First-principles data

Al4Gd4O11 in Pm by r2SCAN and PBEsol => optical permittivity ε_opt 7.27, phonon contribution to the static permittivity 17.3, optical refractive index 2.70, birefringence Δn 0.104, sub-bandgap reflectance 0.211, optical polarizability 33.3 Å³ per formula unit
La2BaF8 in C2/m by r²SCAN => vibrational free energy at 50 K 39 meV/atom, vibrational free energy at 100 K 36 meV/atom, vibrational free energy at 200 K 20 meV/atom, vibrational free energy at 298 K -5 meV/atom, vibrational free energy at 600 K -126 meV/atom, vibrational free energy at 1000 K -344 meV/atom
Sn9TiO20 in C2/m, holes by r2SCAN+SOC => peak relaxation-time-normalized power factor at 300 K 4.9 ×10¹⁰ W/(m K² s), peak relaxation-time-normalized power factor at 600 K 11 ×10¹⁰ W/(m K² s), peak relaxation-time-normalized power factor at 900 K 15 ×10¹⁰ W/(m K² s)
ScKRb2F6 in I4/m by r²SCAN => phonon cutoff frequency 544 cm⁻¹, highest zone-center longitudinal optical phonon frequency 544 cm⁻¹
monoclinic SiP2O7 in P21/c, holes by HSE06+SOC (remark: The holes are so heavy that they may hop rather than move in bands, which the calculation assumes) => Seebeck coefficient S at T = 300 K and doping concentration 1e+18 cm⁻³ 724 μV K⁻¹, Seebeck coefficient S at T = 300 K and doping concentration 1e+19 cm⁻³ 525 μV K⁻¹, Seebeck coefficient S at T = 300 K and doping concentration 1e+20 cm⁻³ 328 μV K⁻¹, Seebeck coefficient S at T = 300 K and doping concentration 1e+21 cm⁻³ 147 μV K⁻¹
PdMgF6 in P-31c, at T = 600 K by r²SCAN => κ_lat (a axis) 3.3 W/mK, κ_L,b 3.3 W/mK, c-axis lattice thermal conductivity 4.7 W/mK
SnPdF6 in R-3, at T = 300 K by r²SCAN => κ_ph 5.3 W/mK, lattice contribution to thermal conductivity in the isotopically pure limit 5.3 W/mK, polycrystalline lattice thermal conductivity (100 nm grain size) 4.0 W/mK, lattice thermal diffusivity 2.1 mm²/s, volumetric specific heat at constant volume 2.48 MJ/(m³ K), heat-capacity-weighted relative anharmonic linewidth (% of phonon frequency) 3.3
TaCrSr2O6 in I4/m by r2SCAN+U and HSE06 => strongest IR peak position 584 cm⁻¹, intensity of the strongest IR band 3357 km/mol, total infrared intensity 12033 km/mol, highest polar LO phonon frequency 781 cm⁻¹
Cd4OF6 in P42/nmc by r²SCAN => rms atomic displacement of cadmium per Cartesian direction at 0 K 0.038 Å, rms atomic displacement of oxygen per Cartesian direction at 0 K 0.055 Å, rms atomic displacement of fluorine per Cartesian direction at 0 K 0.064 Å
Ca9Sn3N2 in P-3m1, at 300 K by r²SCAN (remark: metallic, and in good metals electrons carry most of the heat; the lattice part leaves out scattering by electrons, so may be too high) => κ_lat (a axis) 3.3 W/mK, κ_L,b 3.3 W/mK, c-axis lattice thermal conductivity 3.0 W/mK
Be2ZnTe3 in Cc, n-type conduction by HSE06+SOC => Seebeck coefficient S at T = 300 K and doping concentration 1e+18 cm⁻³ -490 μV K⁻¹, Seebeck coefficient S at T = 300 K and doping concentration 1e+19 cm⁻³ -298 μV K⁻¹, Seebeck coefficient S at T = 300 K and doping concentration 1e+20 cm⁻³ -138 μV K⁻¹, Seebeck coefficient S at T = 300 K and doping concentration 1e+21 cm⁻³ -37 μV K⁻¹
MgBa2S3 in Pnma by r2SCAN+rVV10 => isochoric specific heat capacity (298 K) 0.352 J/(g K)